Simulation summary

crystal  space group  system  method  remark  result
a-InGaZnO (In:Ga:Zn = 5:1:3)  -  In atom (with a share of the trapped electrons; neighbours O at 2.22, 2.27, 2.29, 2.31 and 2.31 Å; nearest metal Zn at 2.68 Å; 4.77 Å from the defect) at interstitial H (charge -1; as a hydroxyl; nearest metals Zn at 2.4 Å, Zn at 2.4 Å, In at 2.7 Å, In at 2.7 Å and Ga at 2.7 Å)  HSE06 on r2SCAN geometries  such values missed their lab check, which had only other elements; a learned potential made the glass; it may ionize in a larger cell; metals trap two of the electrons, and in HSE06 such forms are almost never as stable as charge +1  C_Q (e²qQ/h) of ¹¹⁵In 240 MHz; EFG tensor asymmetry 0.78
Pca2_1 ZrO₂ (011) slab in vacuum (8 cation layers)  -  polar axis c, 1×2 cell, with 3 × (OH⁻ added on the positive face and H⁺ added on the negative face) per 76 Å² cell  PBEsol on r2SCAN+rVV10 geometries  not checked against measurements; includes the effect of the field from its faces' net charge; it may have no barrier to the lower form; rough, as the bare film leaves this phase; only metastable  reaction energy relative to the bare film per pair of charges added to the surfaces, with uptake of H₂O (negative if favorable) -1.028 eV
aminated monoclinic HfO2(001), with 3.8 bridging NH2 and 3.8 bridging OH per nm²  -  C atom (in C2H3O2; bonded to 3 H and C) of reacted acetic acid (split into C2H3O2 (on Hf) and H (on N)), coverage 0.95 per nm²  PBEsol ΔSCF on r2SCAN+rVV10 geometries  its lab check passed, but had no case like this; the surface is metastable, as it has a lower form; other products may be lower  C 1s core-electron binding energy (CEBE) from the adsorbate-free substrate's vacuum level on a scale anchored to one measured line 289.61 eV
gas-phase ion-pair formation e⁻ + Bi(NMe2)2 → Bi(NMe2)⁺ + NMe2⁻ + e⁻  -  -  B2GP-PLYP-D3(BJ)//ωB97X-D3(BJ)  not checked against measurements; spin-contaminated  0 K thermochemical limit for the reaction 7.95 eV
N₂OSi₂  Cmc2₁  Fᵢ diffusion, path: the lowest for long-range travel along one line, charge -1  DFT (PBEsol)  not checked against measurements  Em 0.89 eV; volume of migration, defined as +∂Em/∂p 2.5 Å^3; ∂Em/∂ε_biax in the (001) plane, tensile strain positive -48 meV/%; dE_m/dε (uniaxial stress ∥ [100], tensile ε > 0) -68 meV/%
*BHI → *BI + *H over Mo(110)  -  -  RPBE//rev-vdW-DF2  the barrier may be far too high, as the path may not begin at the reactant's lowest pose; only an estimate, as no saddle converged  intrinsic activation energy of the surface step, from the adsorbed reactant 0.40 eV
aqueous Si–Si bond cleavage in Si(OH)₃-SiH₃ (a cluster model of silicon) by H2O with the assistance of HF  -  3 further explicit waters, etchant at 1 mol/L, associative path  DLPNO-CCSD(T)/CBS//B3LYP-D4 plus ωB97M-V/SMD solvation  this method missed its lab check; in ωB97M-V/SMD it lies below a neighboring minimum, so is no barrier from that side  free energy of the Si–O bond-forming transition state TS1 relative to the isolated reactants at 25 °C 68.2 kJ mol⁻¹
dissociative electron attachment to gas-phase MoSF₃ yielding MoF₃⁻ + S  -  -  ωB97M-V//ωB97X-D3(BJ)  not checked against measurements; a ground state's spin is unsure  0 K thermochemical limit for the reaction 2.43 eV
α-quartz O₂Si  P3₂21  pair made of silicon-site arsenic and an oxygen vacancy defect, in its lowest form at each charge  HSE06 hybrid DFT  not checked against measurements  relaxation volume of the defect with charge 0 -1.8 Å^3
bare w-ZnO(101̄0)  -  Si atom (in C3H9Si; bonded to 3 C, and to O of the surface) of the adsorbed product of the step SiMe3(NMe2) → SiMe3* + NMe2*, coverage 0.75 per nm²  r2SCAN ΔSCF on r2SCAN+rVV10 geometries  its lab check passed, but had no case like this; the product may have lower forms  Si 2p3/2 core-electron binding energy (CEBE) from the adsorbate-free substrate's vacuum level on a scale anchored to one measured line 106.34 eV
gas-phase reaction Al(N(CH3)2)2(Me-amd) → Al(CH3NCH2)(N(CH3)2)(Me-amd) + H  -  Me-amd: N,N'-dimethylacetamidinate  a collision-limit estimate on ωB97M-V//PBE0-D3(BJ) with Lindemann falloff  not checked against measurements  log k upper limit (base 10, k in s⁻¹) at 300 °C and 100 Pa N₂ -16.0
a-InGaZnO (In:Ga:Zn = 2:1:2)  -  O atom (bonded to 2 In and 1 Ga; 3.44 Å from the defect) at an O vacancy holding one H (charge -1; as H on metal; the missing O was bonded to 3 In; nearest metals In at 2.1 Å, In at 2.1 Å, In at 2.2 Å, Ga at 3.3 Å and In at 3.3 Å)  LAK on r2SCAN geometries  such values missed their lab check; a learned potential made the glass; metals trap two of the electrons, and in HSE06 such forms are almost never as stable as charge +1  ¹⁷O quadrupole coupling constant (C_Q) 4.04 MHz
cubic (zinc blende) Al₀.₆₇Sc₀.₃₃N with 18.8 cation% substitutional Be and compensating N vacancies (6.25% of N sites)  -  stress-free, one quasi-random Al23Sc16Be9N45 cell  r2SCAN+rVV10  -  effective coordination number around Al 3.9; mean bond length around Al 1.902 Å; effective coordination number around Sc 3.8; mean bond length around Sc 2.074 Å; effective coordination number around Be 2.9; mean bond length around Be 1.680 Å
interstitial H near the interface in model 2 of a-SiO₂ on a-InGaZnO₄  -  5.1 Å into the amorphous InGaZnO4 from interface 2, bonded to 1 O at charge +1, bonded to 1 Ga at charge -1, Fermi level at the VBM of amorphous InGaZnO4, against H2 molecules  r2SCAN meta-GGA  one site in one model; not checked against measurements  E_form(q = +1) -2.60 eV; E_form(q = -1) 3.15 eV
amorphous InGaZnO₄ generated with a cooling rate of 270 K/ps  -  Ga atom (neighbours O at 1.79, 1.85, 1.87 and 1.89 Å; nearest metal Zn at 3.12 Å; 4.51 Å from the defect) at an O vacancy (charge +1; the missing O was bonded to 1 In, 1 Ga and 2 Zn; nearest metals Ga at 1.9 Å, In at 2.2 Å, Zn at 2.4 Å, Zn at 2.6 Å and Ga at 3.4 Å)  LAK on r2SCAN geometries  not checked against measurements; a learned potential made the glass; the isotropic part lacks core polarization; this form is never the stable one in HSE06  isotropic hyperfine parameter for ⁶⁹Ga 56.5 MHz; principal hyperfine parameter Aii(⁶⁹Ga), smallest by absolute value 53.8 MHz; ⁶⁹Ga hyperfine tensor eigenvalue of second-largest magnitude 53.9 MHz; principal ⁶⁹Ga hyperfine coupling constant of largest magnitude 62.0 MHz
bare (110) face of tungsten  -  reaction HfCp2Cl2 → Hf(C5H5)2Cl* + Cl* (HfCp2Cl2 = dichlorobis(cyclopentadienyl)hafnium), 1.13 nm² cell, gas at 10 Pa  transition-state theory on r2SCAN+rVV10  this method missed its lab check on sticking probabilities; an upper limit; no saddle was found; the adsorbed molecule has a nearly broken bond  log10 of the site-normalised net rate (s⁻¹) at 150 °C, parallel reactions not considered 4.1; log10 of the site-normalised net rate (s⁻¹) at 250 °C, parallel reactions not considered 4.1; log10 of the site-normalised net rate (s⁻¹) at 350 °C, parallel reactions not considered 4.0; log10 of the site-normalised net rate (s⁻¹) at 450 °C, parallel reactions not considered 4.0
InGaZnO4 (R3m) with Zr on 6.25% of the In sites (7.7×10²⁰ cm⁻³)  -  crystal with Ga and Zn in separate layers, periodic array of neutral dopants, at the undoped r2SCAN lattice, no spin-orbit coupling  LAK on r2SCAN geometries  the same calculation in HSE06 missed its lab check  calculated dopant-induced band-gap change ΔEg between host-derived band edges 0.044 eV
adsorbate-free Rh (111) facet  -  S atom (bonded to 2 H, and to 2 Rh of the surface) of intact adsorbed H2S, coverage 1.01 per nm²  PBEsol ΔSCF on r2SCAN+rVV10 geometries  not checked against measurements; at best metastable, as a reacted form is lower  S 2p3/2 chemical shift from sulfur bonded to 2 H in the free H₂S molecule, vacuum-referenced by adding the adsorbate-free surface's work function -0.78 eV
formation of the H⁺ fragment ion from gaseous WH₂F₂⁺ by neutral loss of WHF₂  -  -  ωB97M-V//ωB97X-D3(BJ)  not checked against measurements; a ground state's spin is unsure  dissociation energy at 0 K 8.14 eV
Si  -  pair made of substitutional germanium and substitutional nitrogen, charge +1, C3v symmetry, local vibrational mode: the only one, 2-fold degenerate  PBEsol at r2SCAN's lattice  may depend on the cell's size and k-points  harmonic wavenumber ν̃ 516 cm-1
clean α-Al₂O₃(0001) surface  -  band of the symmetric Si-C stretch of CH3 bonded to Si (mixed with the motion of the slab's own bonds; one mode per cell) at the reacting site after the step SiMe3(NMe2) → SiMe3* + NMe2*, 1.4 nm² cell  DFT (PBEsol)  the product may have lower forms  mean internuclear distance r of the bonds taking part in the stretch 1.865 Å
bare TiSi₂ (001) substrate (C54 phase)  -  surface Si atom (bonded to 2 Si and 3 Ti, and to C of the adsorbate; 0.1 Å above the adsorbate-free surface's top heavy atom) beside intact adsorbed CO, coverage 0.64 per nm²  r2SCAN+rVV10  the thin slab distorts; the surface is metastable, as it has a lower form  min. Si-Si bond distance 2.58 Å; Si-Si bond length (max) 2.59 Å; smallest bonded Si–Ti distance 2.64 Å; largest bonded Si–Ti distance 2.82 Å; Si–C(ads) bond length 1.90 Å
Si₀.₂₅Ge₀.₇₅ (001) 2x1, clean, fully strained to Si, in-plane strain −3.0%  -  reaction SiH3CH3(g) → SiH2CH3* + H* (dissociative adsorption) at the two atoms of one dimer (bare Si and bare Si), 2.36 nm² cell  RPBE//r2SCAN+rVV10  not checked against measurements; one random arrangement of the alloy  adsorption energy before reaction, E(adsorbed) − E(separated) 0.04 eV; overall reaction energy, from the separated reactants to the product -1.49 eV
β-CSi  -  silicon vacancy defect, 3C polytype, charge -1, spin 3/2, about Td symmetry, nucleus: Si with 4 C at 1.89 Å, 3.46 Å from the atom with the most spin, mean of 12 alike  PBEsol on HSE06 geometries  the isotropic part lacks core polarization  ²⁹Si isotropic hyperfine coupling constant 0.46 MHz; anisotropic ²⁹Si hyperfine constant b (A∥ = a + 2b) -0.13 MHz
BaMg2Sn2  P4/nmm  r2SCAN structure  r2SCAN with spin–orbit coupling  -  a-axis ρ₀λ figure of merit in the constant-mean-free-path approximation 36.4 ×10⁻¹⁶ Ω m²; c-axis ρ₀λ figure of merit in the constant-mean-free-path approximation 658 ×10⁻¹⁶ Ω m²; resistivity-mean free path product ρλ in the constant-λ approximation (from the orientationally averaged conductivity) 53.2 ×10⁻¹⁶ Ω m²
a-InZnO (In:Zn = 1:3)  -  Zn atom (bonded to 5 O; to 4 O without the defect; 2.09 Å from the defect) at an O vacancy (charge +2; the missing O was bonded to 1 In and 3 Zn; nearest metals Zn at 2.1 Å, In at 2.2 Å, Zn at 2.3 Å, Zn at 2.4 Å and In at 3.4 Å)  LAK on r2SCAN geometries  such values missed their lab check; a learned potential made the glass; includes a lasting rearrangement of the glass  nuclear quadrupole coupling constant C_Q of ⁶⁷Zn -23.5 MHz
a Si dangling bond (backed by three C) near the interface of SiO2 on 4H-SiC(11-20)  -  0.8 Å into the 4H-SiC from interface 2, total charge 0, reaction: Si-H → bare Si + H in a nearby bond  HISS + transition-state theory with a kT/h prefactor  one path at one site in one model; the bonds that change differ from those named; an end point may not be fully relaxed; a higher saddle may be missing; more than one step, with one saddle converged; the same calculation in HSE06 missed its lab check  log10 of the ZPE-corrected forward rate constant in s⁻¹ at 125 °C -43.3; log10 of the ZPE-corrected forward rate constant in s⁻¹ at 400 °C -20.1
L1₁-ordered CuPt  -  (0001) top surface, current in that plane and perpendicular to [11-20], single crystal with fully diffuse surfaces  r2SCAN + a Boltzmann size-effect model  not checked against measurements; its bulk resistivity comes from a calculation that missed its lab check  electrical resistivity as a 5 nm thin film at 295 K 4.88 μΩ·cm; electrical resistivity as a 10 nm thin film at 295 K 4.10 μΩ·cm; electrical resistivity as a 20 nm thin film at 295 K 3.62 μΩ·cm
charge-compensated Gd-doped tetragonal HfO₂ (P42/nmc) with Gd on 6.25% of cation sites and vacancies on 1.56% of O sites  -  clamped to the polar phase's (001) plane at +2% biaxial strain, in its own lowest orientation, one quasi-random Hf30Gd2O63 cell  DFT (PBEsol)  not checked against measurements; the tetragonal cell is distorted, and is tetragonal only on average; 4f levels left out  calculated band gap (counting any defect levels) 4.38 eV
solid Al(iPr-amd)3  -  molecular crystal, space group R3, 1 formula unit per primitive cell, hypothetical packing copied from the In analogue, an ordered model of a disordered crystal  rev-vdW-DF2  -  density ρ 1.135 g cm⁻³; lattice constant a 15.540 Å; lattice constant c 9.462 Å; lowest optical phonon frequency at q = 0 55 cm-1
Ta2N  P-31m  W migration by the vacancy mechanism, on Ta's site, paired with a vacancy of Ta  RPBE on r2SCAN geometries  not checked against measurements  solute–vacancy binding enthalpy at 0 K (positive when the pair is bound) 0.22 eV
second saddle point along the reaction coordinate for Ge–Sn cleavage by HF₂⁻ in water (GeSn modeled as a GeF₃-SnH₃ cluster)  -  3 further explicit waters, etchant at 1 mol/L, associative path; at this point: Ge-F forms and H transfer  B3LYP-D4/C-PCM  -  germanium–tin separation along the bond to the leaving group 2.618 Å; imag. freq. (abs. value) 142 cm-1; interatomic distance r(Ge-F) for the developing bond 2.420 Å; angle of the bond being formed to the leaving-group bond 77 °